Calculated properties

According to r2SCAN+rVV10, one Ta atom on free-standing monolayer 1H-MoSe2 with a vacancy of one Mo and three of its Se neighbours (cut from the upper face) (at its deepest site) has an atom height above the monolayer mid-plane of -0.11 Å, a QTAIM charge of Ta of 1.43 e, a Hirshfeld spin population of Ta, N↑ − N↓ of 0.11 μB, a total spin moment of the cell of 1 μB, a nearest-neighbour Ta–Se distance of 2.47 Å and a nearest-neighbour Ta–Mo distance of 3.12 Å.
At the r2SCAN ΔSCF level, a Ga atom (with a share of the trapped electrons; neighbours O at 1.89, 1.90 and 1.91 Å; nearest metal Ga at 2.43 Å; 1.56 Å from the defect) at an O vacancy (charge 0; the missing O was bonded to 3 Ga; nearest metals Ga at 1.4 Å, Ga at 1.6 Å, Ga at 2.3 Å, Ga at 3.1 Å and Ga at 3.6 Å) in Ga2O3 (amorphous) (remark: not checked against measurements; a learned potential made the glass) shows a Ga 2p binding energy relative to the average for gallium in the defect-free film of -0.36 eV.
According to optB88-vdW//rev-vdW-DF2, the dissociation of adsorbed CH3CH2OH into adsorbed CH3CHOH and H on CH2CHCH2-precovered Ru(0001) (2.9 CH2CHCH2 per nm²) (slab cell with a surface area of 1.02 nm²) (remark: the same calculation in rev-vdW-DF2 missed its lab check on clean surfaces' barriers; any barrier to entering the layer is left out) has an apparent activation barrier, referenced to the gas-phase reactant of 0.25 eV.
At the rev-vdW-DF2 level, a 6-atom Fe cluster on Si(111), with one CH3 on each top Si atom (lowest form found, unreacted with the surface) (remark: the same calculation in r2SCAN+rVV10 missed its lab check; may include a change of the surface itself; an atom lies within the surface; the lowest form lies wholly beneath the top layer; rests on an intact structure that is metastable against reacting with the surface; a cluster changed between flat and heaped in this method; the flat form may be barely stable, or a saddle; its magnetic state differs between methods; the flat form isn't level) shows an average adatom–adatom binding energy per atom of the cluster, isolated-adatom reference (positive = attractive) of 0.82 eV, an energy to remove one atom from the cluster as an isolated adatom of 1.67 eV, a formation energy per atom relative to the bulk metal of 0.88 eV, an E_bind per atom, free-atom reference (positive = stable) of 4.15 eV, an energy cost of dividing into two surface-bound clusters with 4 and 2 atoms of 2.68 eV and an energy cost of dividing into two surface-bound clusters with 3 and 3 atoms of 3.36 eV.
According to DFT (r2SCAN), a regular Si atom (as a self-trapping site) near the interface of SiO2 on Si(001) (model 3) (4.1 Å into the amorphous SiO2 from interface 2, at a site bonded to 4 O) (remark: one site in one model; shallow levels aren't counted) has a stable charge state throughout the Si band gap of 0.00 e.
According to DFT (r2SCAN), interstitial H next to interstitial H in zinc-blende GaP (space group F-43m) (charge 0, D2d symmetry, local vibrational mode: the highest of 3, mainly a stretch of H-H) has a kinetic energy distribution (KED) fraction for one of the two H atoms in the defect of 0.50, a fractional contribution to the mode's kinetic energy from the defect's other hydrogen atom of 0.50 and a vibration angle from a ⟨100⟩ direction for the other defect H atom of 2 degrees.
At the r2SCAN+rVV10 level, polar orthorhombic (Pca21) HfO2 with Si on 3.12% of the cation sites and Sn on 3.12% of the cation sites (stress-free, one quasi-random Hf30SiSnO64 cell, uniform polarization reversal through the tetragonal structure) (remark: this method missed its lab check; the tetragonal structure is distorted; real films switch at far lower fields) shows an ideal coercive field from the steepest point of the switching energy profile, forward of 13.9 MV/cm and an intrinsic coercive field from max. dE/dP along the path, backward switching of 14.9 MV/cm.
According to hybrid DFT (HSE06), a Si–N defect pair (Si_Hf–N_O) in ferroelectric orthorhombic hafnium oxide (charge 0, spin 1/2, on the O site with 3 Hf at a mean 2.10 Å, about C1 symmetry, nucleus: Si with 4 O at 1.69 to 1.97 Å and 1 N at 1.83 Å, part of the defect, 1.83 Å from the atom with the most spin) (remark: this charge is never the stable one; the electron may be partly the host's own; the isotropic part lacks core polarization) has an A_iso(²⁹Si) of 41.4 MHz and a ²⁹Si anisotropic hyperfine parameter b (with A∥ = a + 2b) of 0.84 MHz.